Computed values

| Crystal | Case | Method | Remark | Harmonic wavenumber [cm^-1] |
|---|---|---|---|---|
| (101) surface of α-cristobalite SiO2 with 4.9 Q³ silanols/nm² | band of the symmetric B-O stretch of OH bonded to B (mixed with the Si-O stretch of O bonded to B and Si; motion of the slab's own bonds; one mode per cell) at the reacting site before the step B-O-H* + Hf(NMe2)4 → B-O-Hf(NMe2)3* + HNMe2 (earlier: BCl3 binds at O-H and loses Cl as HCl, then H2O replaces the grafted group's Cl with OH, releasing HCl (twice)), lateral cell size 1.6 nm² | rev-vdW-DF2 | such values missed their lab check in r2SCAN+rVV10; less sure, as it couples to atoms that were held | 730 |